CdZn₆S₇ (cadmium zinc sulfide) in C2, neutral Zn vacancy defect (site 3 of 3), 28-atom host supercell, chemical potentials taken from the elemental phases by MACE-MPA-0 (machine-learned potential) => formation energy 3.53 eV
HfFe₂B₂ (hafnium iron boride) in I4/mmm, neutral Fe vacancy defect, 40-atom host supercell, chemical potentials taken from the elemental phases by PBEsol => formation energy 2.41 eV
Sc₂InGaN₄ (scandium indium gallium nitride) in Pmmm, neutral Sc vacancy defect, 32-atom host supercell, chemical potentials taken from the elemental phases by r2SCAN => formation energy 9.84 eV
LaRuGe₃ (lanthanum ruthenium germanide) in I4mm, neutral Ge vacancy defect (6-fold site), 25-atom host supercell, chemical potentials taken from the elemental phases by PET-MAD-S 1.6 (machine-learned potential) => formation energy 2.10 eV
V-Mn-Zn compound VMn₂Zn in P4/mmm, neutral vanadium-on-Zn antisite defect, 32-atom host supercell, chemical potentials taken from the elemental phases by MACE-MPA-0 (machine-learned potential) => formation energy -0.51 eV
FHfS₂Tl in P2₁/m, neutral S vacancy defect (2-fold site), 30-atom host supercell, chemical potentials taken from the elemental phases by HSE06 => formation energy 4.05 eV
N₅O₂Zr₅ in C2/m, neutral Zr vacancy defect (next to 5 N and 2 O), 36-atom host supercell, chemical potentials taken from the elemental phases by r2SCAN+D3(BJ)-ATM => formation energy 7.36 eV
Hf3ZrC2N2 in C2/m, neutral Hf vacancy (next to 3 C and 3 N), 32-atom cell, from the pure elements by r2SCAN => formation energy 4.91 eV
Zn6S2Se3Te in P-4m2, neutral Zn vacancy (site 3 of 3), 24-atom cell, from the pure elements by WC (remark: doubtful: it includes the strain energy of another functional's geometry) => formation energy 3.51 eV
PtAl₄Si (platinum aluminum silicide) in R3̄m, neutral Al-on-Si antisite defect, 24-atom host supercell, chemical potentials taken from the elemental phases by r2SCAN => formation energy 0.33 eV
BaNiCu2 in R3m, neutral Cu vacancy (site 2 of 2), 32-atom cell, from the pure elements by r2SCAN => formation energy 0.94 eV
CaLaPd5As2 in P4/mmm, neutral As-on-Pd antisite (12-fold site), 36-atom cell, from the pure elements by PBEsol => formation energy 1.00 eV